Simulation summary

According to optB88-vdW, PH2F3 (Cmcm, orthorhombic) has a calculated direct gap E_g,dir of 6.435 eV.

According to BEEF-vdW, Pb2Sn2HgS5 (Cm, monoclinic) has a calculated direct gap E_g,dir of 0.860 eV.

At the DSH level, Cs2SnCd2Te4 (C2/m, monoclinic) (using the Rb2SnCd2Te4 cell parameters) shows a calculated direct gap E_g,dir of 2.071 eV.

According to HSE, CaSF6 (C2, monoclinic) has a calculated direct gap E_g,dir of 6.634 eV.

According to GLLB-SC, Zn2HgAsI3 (Pm) (+2.4% biaxial strain in the (010) plane) has a calculated direct gap E_g,dir of 1.346 eV.

At the HISS level, MgCu2SiSeTe3 (Cm) (+1.5% biaxial strain in the (001) plane) shows a calculated direct gap E_g,dir of 2.049 eV, a strain energy per atom of 2.490 meV atom⁻¹ and an average of the two in-plane principal stresses (tension taken as positive) of 0.998 GPa.

At the r²SCAN+SOC level, Cs2K3NaH4F2 (C2) (+1.5% biaxial strain in the (001) plane, other dimensions held) shows a calculated direct gap E_g,dir of 3.605 eV.

According to MVS, SrBi2O6 (P-31m, trigonal) (under 9 GPa) has a calculated direct gap E_g,dir of 2.794 eV.